Simulation summary

We ran MACE-MPA-0 (machine-learned potential) on cubic NbPtCu4 (space group F-43m, cubic) (+1.6% equibiaxial strain in (110)) and found that its E_strained − E_unstrained is 6.143 meV atom⁻¹ and its average in-plane stress (tensile positive) is 4.568 GPa.
We ran GFN1-xTB (tight binding) on tetragonal ordered Ge0.75Si0.25 (space group P-4m2, tetragonal) (+3% [001] uniaxial strain, lateral dimensions fixed) and found that its E_strained − E_unstrained is 6.884 meV atom⁻¹ and its uniaxial stress (+ tensile, − compressive) is 3.050 GPa.
When monoclinic Cs4AuCuAs2 (space group C2/m, monoclinic) (-0.75% strain applied along the [100] axis) is calculated with PBEsol, the E_strained − E_unstrained is 0.113 meV atom⁻¹ and the uniaxial stress (+ tensile, − compressive) is -0.140 GPa.
When orthorhombic GeSi2 (space group Imma, orthorhombic) (+0.5% strain applied along the [010] axis) is calculated with PBEsol, the E_strained − E_unstrained is 0.226 meV atom⁻¹ and the uniaxial stress (+ tensile, − compressive) is 0.737 GPa.
When trigonal CaMg5P4 (space group P-3m1, trigonal) (+0.8% equibiaxial strain in (0001)) is calculated with PBEsol, the E_strained − E_unstrained is 1.160 meV atom⁻¹ and the average in-plane stress (tensile positive) is 1.136 GPa.
When hexagonal Fe3Sn (+1% [1-100] uniaxial strain, lateral dimensions fixed) is calculated with PET-OMat-S (machine-learned potential), the E_strained − E_unstrained is 0.824 meV atom⁻¹ and the uniaxial stress (+ tensile, − compressive) is 1.883 GPa.
When rhombohedral CdIn4P4Se (space group R3m, rhombohedral) (+1.2% [1-100]/[11-20] shear strain) is calculated with vdW-DF, the E_strained − E_unstrained is 0.357 meV atom⁻¹ and the shear stress σ_s is 0.333 GPa.
We ran SCAN on CaO2 (space group Immm) (-2.25% biaxial strain in the (100) plane, other dimensions held) and found that its E_strained − E_unstrained is 11.97 meV atom⁻¹ and its average in-plane stress (tensile positive) is -6.422 GPa.
When Y2BiO2 (space group I4/mmm) (+1.5% uniaxial strain along [100]) is calculated with HISS (remark: doubtful), the E_strained − E_unstrained is 0.595 meV atom⁻¹.
We ran r2SCAN on monoclinic Sr2CAs2ClBr (space group Cm, monoclinic) (-0.5% strain applied along the [010] axis) and found that its E_strained − E_unstrained is 0.045 meV atom⁻¹ and its uniaxial stress (+ tensile, − compressive) is -0.099 GPa.
We ran r2SCAN on CsLiI2 (space group P4/nmm) (+1.5% uniaxial strain along [001]) and found that its E_strained − E_unstrained is 0.663 meV atom⁻¹ and its uniaxial stress (+ tensile, − compressive) is 0.330 GPa.
When Hf2TiS6 (space group P-3m1) (+2% biaxial strain in the (0001) plane) is calculated with MACE-MPA-0+D3(BJ) (machine-learned potential), the E_strained − E_unstrained is 8.588 meV atom⁻¹ and the average in-plane stress (tensile positive) is 3.198 GPa.
We ran SevenNet-l3i5 (machine-learned potential) on cubic CaTiF6 (calcium fluorotitanate) (space group Fm-3m, cubic) (+1% strain applied along the [110] axis) and found that its E_strained − E_unstrained is 0.199 meV atom⁻¹ and its uniaxial stress (+ tensile, − compressive) is 0.355 GPa.
We ran r2SCAN+rVV10 on α-V2O5 (space group Pmmn) (-3% biaxial strain in the (100) plane) and found that its E_strained − E_unstrained is 10.67 meV atom⁻¹ and its average in-plane stress (tensile positive) is -4.932 GPa.
We ran r2SCAN on 8H-zinc(II) sulfide ((10-10) plane strained biaxially by -3.6%, remaining dimensions unchanged) and found that its E_strained − E_unstrained is 31.32 meV atom⁻¹ and its average in-plane stress (tensile positive) is -7.661 GPa.
We ran PET-OMat-S (machine-learned potential) on Ag2AsS3 (space group Imm2) (-3% biaxial strain in the (100) plane) and found that its E_strained − E_unstrained is 8.231 meV atom⁻¹ and its average in-plane stress (tensile positive) is -1.969 GPa.